With HSE06, we obtain for the Ge_Zr-Fᵢ complex in monoclinic zirconia (ground-state configuration in each charge state) (remark: it may have changed its form; not checked against measurements) a formation energy change ΔE_form at the VBM for defect charge -3 (uniaxial stress ∥ [100], +1% strain) of -155 meV.